Computed values

Compound; Space group; Method; Formation enthalpy [eV/atom]
Ba2ScVO6; Fm-3m; r²SCAN+rVV10; -3.31